We ran PBE+D3(BJ) on a neutral selenium antisite on the molybdenum site in MoWS₂Se₂ in #187 (24 atoms/cell) and found that its average outward breathing displacement of the defect's nearest neighbours is 0.187 Å and its largest displacement of a host atom is 0.458 Å. When a neutral aluminum vacancy defect (site 3 of 3) in ordered Al₁.₅Ga₀.₅O₃ in #146 (40 atoms/cell) is calculated with GGA-PBEsol, the average outward breathing displacement of the defect's nearest neighbours is 0.155 Å and the largest displacement of a host atom is 0.178 Å. When a neutral aluminum vacancy defect (site 1 of 4) in ZrHfAl₄C₅ in #160 (33 atoms/cell) is calculated with GGA-PBEsol, the average outward breathing displacement of the defect's nearest neighbours is 0.130 Å and the largest displacement of a host atom is 0.135 Å. We ran GGA-PBEsol on a neutral indium vacancy defect (site 2 of 2) in AlGaIn₂S₆ in #146 (30 atoms/cell) and found that its average outward breathing displacement of the defect's nearest neighbours is -0.096 Å and its largest displacement of a host atom is 0.281 Å.